DFT results

We ran WC on TiAl3-type Pd3In in I4/mmm (remark: doubtful: the average over energy may be far from the value at the Fermi level itself, and can even change the other way) and found that its density of states within about 0.4 eV of the Fermi level is 0.596 states/eV per atom.

We ran DFT-PBEsol on a neutral palladium vacancy (V_Pd) in Pd₃Tl₂Se₂ in R3̄m (28-atom cell, from the pure elements) and found that its formation energy is 0.71 eV.

We ran hybrid DFT (HSE06) on a slab model of the (112̄0) surface of ordered Ba₀.₈Ca₀.₂Te (about 10 Å thick ({110} on the underlying cubic axes)) and found that its electron affinity is 2.26 eV.

We ran DFT-PBEsol on HfScNi₂Al₁₀ in I4/mmm and found that its density of states within about 0.4 eV of the Fermi level is 0.356 states/eV per atom.

We ran r2SCAN+SOC on the (101) surface plane of AuAgIn₄ in P4/mmm (11.3 Å film) and found that its surface energy is 0.66 J/m².

When SrPt₆Ga₄ in P6̄m2 is calculated with DFT (r2SCAN), the lattice constant a is 7.321 Å and the lattice constant c is 3.965 Å.

When a substitutional niobium impurity at the gadolinium site (Nb_Gd) in fergusonite gadolinium orthotantalate in C2/c (1 in 4) is calculated with DFT-PBEsol (remark: doubtful), the net spin moment of the cell is 22.88 μB and the largest spin moment on one atom is 6.860 μB.

When a neutral calcium vacancy (V_Ca) in SrCaNi₄Sn₂ in P6̄m2 (32-atom cell, from the pure elements) is calculated with rev-vdW-DF2 (remark: doubtful: it includes the strain energy of another functional's geometry), the formation energy is 3.29 eV.

When a substitutional aluminum impurity at the beryllium site (Al_Be) in SrBeF₄ (strontium tetrafluoroberyllate) in P2₁/c (1 in 8) is calculated with hybrid DFT (HSE06), the substitution energy is 2.78 eV.

When Nb₂Te in P4/nmm is calculated with LDA (VWN), the calculated band gap is 0.00 eV.

We ran hybrid DFT (HSE06) on In₅AlP₄As₂ in Pm and found that its calculated widest gap near the Fermi level is 1.333 eV and its calculated gap between filled and empty levels is 1.333 eV.

We ran r2SCAN+D3(BJ) on a neutral barium vacancy (V_Ba) in Ba₂CdSe₂F₂ in P4̄m2 (28-atom cell) (remark: doubtful) and found that its calculated widest gap near the Fermi level is 2.641 eV.